Q: What does rev-vdW-DF2 give for the band of the skeletal bend at N bonded to two C and two Ga (mixed with the skeletal bend at Ga bonded to four N; rock of CH3 bonded to N; the higher in wavenumber of 2 such; one mode per cell) at the reacting site after the step Hf(NMe2)4 → Hf(NMe2)3* + NMe2* on bare GaN(10-10) (in-plane cell area of 1.0 nm²) (remark: the product may have lower forms)?
A: The vibrational frequency in the harmonic approximation is 499 1/cm.

Task: estimate the HSE06-D3(BJ)//r²SCAN+rVV10 with a ωB97M-V cluster correction result for the etch step (*N)2(*NH)Si(CH3) + HF(g) + H2O(g) → (*N)2SiF(CH3)···*NH2 + H2O(g) (HF adding across the Si-N back bond (to *NH), with H2O as the proton's relay) on β-Si3N4(0001) with 6.0 NH2 and 6.0 NH per nm² (1.50 nm² cell) (remark: r2SCAN+rVV10 missed its lab check on barriers).
Answer: TS energy relative to isolated reactants 0.08 eV and reverse energy barrier ΔE‡ relative to an intermediate 0.46 eV

Task: estimate the ωB97M-V/SMD//B3LYP-D4 result for the TaO(OH)2-OTaO(OH)2 + 2 HF reaction (aqueous, Ta-O cleavage, Ta2O5 cluster model) (extra explicit H2O: 3, etchant: 1 mol/L, preassociated, pathway: metal binds incoming ligand first) (remark: this method missed its lab check; includes the metal's uptake of water; the metal may hold too few waters; forms with a further bridge, which can be much lower, were left out).
Answer: relative Gibbs energy of IM3 (bond unbroken, new non-aqua ligand on the metal center, separated reactants = 0, 25 °C) -155.0 kJ mol⁻¹

Task: estimate the RPBE on r²SCAN geometries result for K on Ni's site in NiSi2 [Fm-3m] (rich limits set by the pure elements or spontaneous vacancies, ignoring other compounds) (remark: not checked against measurements).
Answer: heat of solution of bulk potassium at the Ni-rich limit 7.81 eV and heat of solution of bulk potassium at the Si-rich limit 6.87 eV

Q: What does r²SCAN+rVV10 give for a surface Ge atom (bonded to 3 Ge, and to O of the adsorbate; 0.6 Å below the adsorbate-free surface's top heavy atom) beside the adsorbed product of the step AlMe2(OiPr) → AlMe(OiPr)* + Me* on clean (100) surface of germanium with p(2×2) ordering of buckled dimers (surface coverage 0.78 nm⁻²) (remark: the product may have lower forms)?
A: The shortest Ge–Ge bond is 2.48 Å, the upper end of the Ge–Ge bond-length range is 2.56 Å and the bond length between surface Ge and adsorbate O is 2.03 Å.

Task: estimate the r²SCAN+rVV10//rev-vdW-DF2 result for the reaction N2H4* → 2 NH2* on Ru(10-15) precovered with 1.2 dmbd per nm² (1.69 nm² cell, dmbd: 2,3-dimethylbutadiene) (remark: the same calculation in rev-vdW-DF2 missed its lab check on clean surfaces' barriers; the clean surface's cell may differ in width).
Answer: transition-state energy relative to that on the clean surface, both referenced to the gas phase 0.34 eV

Q: What does HSE06 give for an N vacancy with added 2 H near the interface of pseudomorphic Al0.25Ga0.75N on GaN(0001) (1.6 Å into the GaN from interface 1, the Ga face, (0001), of GaN against Al0.25Ga0.75N) (remark: one site in one model; its depth differs with its charge; this method missed its lab check)?
A: The 69Ga isotropic hyperfine interaction at the main spin-bearing atom, charge state +2 is 947.6 MHz.

Task: estimate the rev-vdW-DF2 result for the reaction Al(CH3CH(CH2)CH3)F2* → Al(CH3CH(CH2)CH3)F* + F* on Al-terminated D023-ZrAl3(110) (remark: this method puts whole depositions too far uphill).
Answer: ΔrE for separately adsorbed species 0.25 eV

Task: estimate the r²SCAN result for an O atom (bonded to 3 In and 1 Ga; 3.90 Å from the defect) at interstitial H (charge -1; as a hydroxyl; nearest metals In at 2.6 Å, In at 2.6 Å, In at 2.8 Å, In at 2.9 Å and In at 3.3 Å) in a-InGaO (In:Ga = 2:1) (remark: not checked against measurements; a learned potential made the glass; metals trap two of the electrons, and in HSE06 such forms are almost never as stable as charge +1; without the cell's charged background, about 0.2 eV higher per unit of positive charge; with the core hole its sign may differ).
Answer: initial-state O 1s core-level binding energy shift relative to the O average in the defect-free film 0.07 eV and initial-state O 1s core-level binding energy shift relative to the same atom in the defect-free structure 0.05 eV

Q: What does r²SCAN molecular dynamics give for the recoil ejection of SiI from the surface of I-modified H-Si(111) (originally one H on each top Si, 2.6 I/nm² in place of H) (kick along the outward normal to the group SiI as a whole, which has 3 Si-Si bonds to the surface and whose Si lies 2.48 Å below the highest atom, 1.15 nm² cell at 0 K, one trajectory after a recoil of 29.13 eV, the departing fragment being the kicked atoms with any ligands that hung on them, less any that have broken away)?
A: The normal-component kinetic energy of the leaving fragment at 65.32 fs is 19.19 eV.

Task: estimate the HISS result for Y on Al's site next to a vacancy of O in alpha-Al2O3 [R-3c] (net spin 1 μB at charge +3 and 0 μB at charge +2).
Answer: mass-weighted atomic displacement between the relaxed +3 and +2 charge states 1.77 amu^½ Å and maximum atomic displacement between charge states +3 and +2 0.18 Å

Task: estimate the HSE06 at r²SCAN's lattice result for S(O) in ordered Hf0.5Zr0.5O2 [Pc, #7] (polar orthorhombic phase, Hf and Zr in alternate (001) planes, charge 0, at a 3-fold site of O, C1 symmetry, atom: the defect's S, with 2 Hf, 2 Zr and 5 O as neighbours).
Answer: Einstein wavenumber ν̃_E in the stiffest direction with the remaining atoms held fixed 507 1/cm

Task: estimate the LDA result for HfO2:La (tetragonal P42/nmc, 6.25 cat.% La, compensating V_O at 1.56% of O sites, dopants sequentially filling adjacent cation planes ⊥ polar-phase c axis) (σ = 0, Hf30La2O63 supercell) (remark: not checked against measurements; the tetragonal cell is distorted, and is tetragonal only on average).
Answer: average ion-clamped dielectric constant ε∞ 5.17

Task: estimate the GGA-PBEsol result for the band of the Si-O stretch of O bonded to Ga and Si (mixed with the Ga-O stretch of O bonded to Ga and Si; one mode per cell) at the reacting site before the step Ga-O-H* + HfCl4 → Ga-O-HfCl3* + HCl (earlier: GaMe3 binds at O-H and loses Me as CH4, then H2O replaces the grafted group's Me with OH, releasing CH4 (twice)) on SiO2(101) (α-cristobalite, 4.9 single silanols/nm²) (in-plane cell area of 1.6 nm²) (remark: another conformer than in r2SCAN+rVV10).
Answer: average bond length for the stretching mode 1.603 Å

Task: estimate the PBE0-D3(BJ)/SMD//B3LYP-D4 with no outer waters result for the aqueous conversion of [Sn(NH2OH)(H2O)4]²⁺ (roughly square pyramidal, singlet, ligand bound by 1 O on N, protonated at amine N) to [Sn(NH2OH)(H2O)5]²⁺ (pentagonal pyramidal, singlet, ligand bound by 1 O on N, protonated at amine N) (balanced by liquid water; ligand, in any protonation state: hydroxylamine) (remark: not checked against measurements).
Answer: standard Gibbs free energy change at 25 °C 7.5 kJ mol⁻¹

Task: estimate the HSE06 result for Co(Ti) in anatase titania (charge 0, spin 1/2, about C2v symmetry, nucleus: Ti with 6 O at 1.92 to 2.00 Å, 3.03 Å from the atom with the most spin, mean of 2 alike) (remark: hardly checked against measurements for such a metal; a lower, rearranged state exists).
Answer: principal value of A(⁴⁷Ti) with the smallest magnitude -2.43 MHz, principal titanium-47 hyperfine parameter of intermediate magnitude -2.66 MHz, ⁴⁷Ti principal hyperfine coupling constant (largest in magnitude) -3.59 MHz and core contribution to A_iso(⁴⁷Ti) 0.01 MHz